First-principles data

Task: estimate the r2SCAN+SOC result for tetragonal ordered GaP0.2As0.8 [I-4].
Answer: formation energy -0.47 eV/atom